DFT results

With DFT-PBEsol, we obtain for BaPbHf2O6 in P4/mmm an average electron effective mass of 0.65 m_e.

Calculations on Bi$_3$SbS$_3$Te$_3$ in Pm, #6 with PBE+D3(BJ) yield an average electron effective mass of 0.37 m_e.

Calculations on GaB$_3$N$_3$As in Cm, #8 with PBE+D3(BJ) (remark: doubtful: the gap is so narrow that the bands may be inverted) yield an average electron effective mass of 0.78 m_e.

With DFT (LDA), we obtain for a 2D sheet of WMoS$_2$Te$_2$ in Cm, #8 (2 layers) an average electron effective mass of 0.45 m_e.

With PBE+D3(BJ), we obtain for HfSSe in C2/m, #12 (remark: doubtful) an average electron effective mass of 0.43 m_e.

Calculations on Al$_2$In$_2$PAs$_2$Sb in Pmm2, #25 with DFT-PBE yield an average electron effective mass of 0.05 m_e.

With PW91, we obtain for Sr$_2$PbMgNb$_2$O$_9$ in P-3m1, #164 (remark: doubtful) an average electron effective mass of 0.74 m_e.

Calculations on hexagonal gallium(II) sulfide with revPBE+D3(BJ) yield an average electron effective mass of 0.59 m_e.